Computed values

When GaN(0001) with OH on three of every four top Ga atoms and H2O on the fourth, with adsorbed H2 (coverage 0.95 per nm², intact) is calculated with ωB97M-V//r²SCAN+rVV10 (remark: not checked against measurements; the slab has an unscreened polarization field; the surface is metastable, as it has a lower form), the electronic adsorption energy ΔE_ads, exothermic negative is -0.07 eV.

We ran rev-vdW-DF2 on Cl* on Si-terminated NbSi2(10-12) with SiCl* preadsorbed at a coverage of 3.9 nm⁻² (1.53 nm² cell) (remark: this method missed its lab check on clean surfaces) and found that its adsorbate binding energy (negative = attractive) is -3.31 eV and its change in adsorption energy relative to the clean surface (positive = weaker binding) is 0.42 eV.

When SiH3N(CH3)2 adsorbed on Ru/Si-terminated CsCl-type RuSi(110) precovered with 6.2 CO per nm² (0.97 nm² cell) is calculated with RPBE//rev-vdW-DF2 (remark: the same calculation in rev-vdW-DF2 missed its lab check on clean surfaces; the surface itself rearranges; an adsorbed state may be short-lived), the adsorbate binding energy (negative = attractive) is 0.36 eV.

When O3 adsorbed on Ru(0001) precovered with 1.3 dmbd per nm² (1.59 nm² cell, dmbd: 2,3-dimethylbutadiene) is calculated with rev-vdW-DF2 (remark: this method missed its lab check on clean surfaces; includes a transfer of charge that depends on the cell, and is probably overstated; an adsorbed state may be short-lived; only a state on top of the layer, and a chemisorbed one may have been missed; it may split as it lands), the adsorbate binding energy (negative = attractive) is -0.81 eV.

We ran rev-vdW-DF2 on HI adsorbed on Rh(111) already carrying 11.9 F adatoms per square nanometre (1.01 nm² cell) (remark: this method missed its lab check on clean surfaces; an adsorbed state may be short-lived) and found that its adsorbate binding energy (negative = attractive) is -0.56 eV and its change in adsorption energy relative to the clean surface (positive = weaker binding) is 0.20 eV.

We ran RPBE//rev-vdW-DF2 on SiH2Cl2(ads) on NiSi2(111) with Si termination and a precoverage of 15.6 Si/nm² (1.15 nm² cell) (remark: the same calculation in rev-vdW-DF2 missed its lab check on clean surfaces) and found that its adsorbate binding energy (negative = attractive) is 0.20 eV and its change in adsorption energy relative to the clean surface (positive = weaker binding) is 0.01 eV.

We ran r²SCAN+rVV10//rev-vdW-DF2 on Ir(hfac)(CO)2 adsorbed on Ir(211) precovered with 4.4 Al per nm² (1.82 nm² cell, hfac: hexafluoroacetylacetonate) (remark: the same calculation in rev-vdW-DF2 missed its lab check on clean surfaces; it may split as it lands) and found that its adsorbate binding energy (negative = attractive) is -6.29 eV.

We ran ωB97M-V//r²SCAN+rVV10 on CoCp2 adsorbed on bare In0.5Ga0.5As(110) (coverage 0.69 per nm², intact) (remark: the same calculation in r2SCAN+rVV10 missed its lab check; the alloy is an ordered stand-in) and found that its electronic adsorption energy ΔE_ads, exothermic negative is -0.97 eV.

We ran rev-vdW-DF2//r²SCAN+rVV10 on Hf(NMe2)4 adsorbed on graphite(0001) (coverage 0.77 per nm², intact) (remark: not checked against measurements) and found that its electronic adsorption energy ΔE_ads, exothermic negative is -0.70 eV.

We ran optB88-vdW//rev-vdW-DF2 on atomically adsorbed chlorine on N-covered Mo3Si(110) (Si-terminated, initial N coverage 14.8 per nm²) (1.35 nm² cell) (remark: the same calculation in rev-vdW-DF2 missed its lab check on clean surfaces; the surface itself rearranges; the layer rearranges into a lower form than its reference; the layer has a lower arrangement that the search missed; may include a further rebuilding of the surface) and found that its adsorbate binding energy (negative = attractive) is -4.03 eV.

We ran rev-vdW-DF2//r²SCAN+rVV10 on HfCp2Cl2 adsorbed on hydroxylated monoclinic ZrO2(-111), with 4.5 bridging OH per nm² (coverage 0.75 per nm², intact) (remark: not checked against measurements; partly dissociated, with a bond stretched by over 18%; at best metastable, as a reacted form is lower in r2SCAN+rVV10; a bond of the surface opens) and found that its electronic adsorption energy ΔE_ads, exothermic negative is -1.33 eV.

When atomically adsorbed iodine on C-covered Al3Ti(110) (Al-terminated, initial C coverage 10.7 per nm²) (1.4 nm² cell) is calculated with RPBE//rev-vdW-DF2 (remark: the same calculation in rev-vdW-DF2 missed its lab check on clean surfaces; the surface itself rearranges; the layer rearranges into a lower form than its reference; the layer has a lower arrangement that the search missed; may include a further rebuilding of the surface), the adsorbate binding energy (negative = attractive) is -3.25 eV.

When Mo(CH2CHCHCH2)3 adsorbed on Mo(110) precovered with 11.4 O per nm² (1.75 nm² cell) is calculated with r²SCAN+rVV10//rev-vdW-DF2 (remark: the same calculation in rev-vdW-DF2 missed its lab check on clean surfaces; the layer has a lower arrangement that the search missed), the adsorbate binding energy (negative = attractive) is -2.47 eV.

We ran RPBE//rev-vdW-DF2 on Ni/Si-terminated NiSi(111) precovered with 1.9 (EtCp) per nm², with SiH2Cl2 adsorbed (1.54 nm² cell) (remark: the same calculation in rev-vdW-DF2 missed its lab check on clean surfaces; an adsorbed state may be short-lived) and found that its adsorbate binding energy (negative = attractive) is 0.31 eV.

We ran RPBE//rev-vdW-DF2 on the AlH(CH3)2 adsorbate on the Al/Sc-terminated Al3Sc(111) slab with a pre-existing Sc adlayer of 10.3 atoms nm⁻² (1.16 nm² cell) (remark: the same calculation in rev-vdW-DF2 missed its lab check on clean surfaces; the program warned about an electronic state; it may split as it lands) and found that its adsorbate binding energy (negative = attractive) is -1.97 eV.

When Ni(iPr-amd)2 adsorbed on Al-terminated Ni2Al3(10-11) (iPr-amd: N,N'-diisopropylacetamidinate) is calculated with rev-vdW-DF2 (remark: this method missed its lab check; some starts fell apart, so it may be short-lived), the adsorbate binding energy (negative = attractive) is -5.19 eV and the formation energy w.r.t. Ni(s) + CH4(g) + NH3(g) + H2(g) is 9.80 eV.

When SiHCl3 adsorbed on Si-terminated PtSi(011) (axes b < a < c) precovered with 3.8 PF3 per nm² (1.58 nm² cell) is calculated with r²SCAN+rVV10//rev-vdW-DF2 (remark: the same calculation in rev-vdW-DF2 missed its lab check on clean surfaces; the layer has a lower arrangement that the search missed), the adsorbate binding energy (negative = attractive) is -0.47 eV and the change in adsorption energy relative to the clean surface (positive = weaker binding) is -0.05 eV.

We ran RPBE-D3//r²SCAN+rVV10 on OH/Si(100)-(2×1)-Br (one Br bonded to each dimer atom) (coverage 0.85 per nm², intact) (remark: not checked against measurements; a bond of the surface opens) and found that its electronic adsorption energy ΔE_ads, exothermic negative is -2.30 eV.

When RuCp2 adsorbed on fluorinated rutile GeO2(110), with 5.6 terminal F and 5.6 bridging F per nm² (coverage 0.93 per nm², intact) is calculated with r²SCAN+rVV10 (remark: not checked against measurements; the gap nearly closes, so it's sensitive to the cell and method; depends on the slab's thickness), the electronic adsorption energy ΔE_ads, exothermic negative is -0.93 eV.

When AlH(CH3)2(ads) on (Al,Ir)-terminated IrAl(110) with CH3(ads) already present at 7.8 nm⁻² (1.02 nm² cell) is calculated with optB88-vdW//rev-vdW-DF2 (remark: the same calculation in rev-vdW-DF2 missed its lab check on clean surfaces; an adsorbed state may be short-lived), the adsorbate binding energy (negative = attractive) is -0.60 eV.

When RuCp2 adsorbed on zinc-blende ZnS(110), with one H2S for each top Zn, a third of them split into SH and H (coverage 0.82 per nm², intact) is calculated with ωB97M-V//r²SCAN+rVV10 (remark: not checked against measurements; the surface is metastable, as it has a lower form), the electronic adsorption energy ΔE_ads, exothermic negative is -0.78 eV.

We ran rev-vdW-DF2 on IrCl(CO)3 adsorbed on Si-terminated IrSi(011) (axes b < a < c) precovered with 7.6 I per nm² (1.57 nm² cell) (remark: this method missed its lab check on clean surfaces) and found that its adsorbate binding energy (negative = attractive) is -0.58 eV.

We ran r²SCAN+rVV10 on PH3 on α-cristobalite SiO2(101) with 4.9 OCH3/nm² (coverage 0.61 per nm², intact) (remark: not checked against measurements) and found that its electronic adsorption energy ΔE_ads, exothermic negative is -0.20 eV.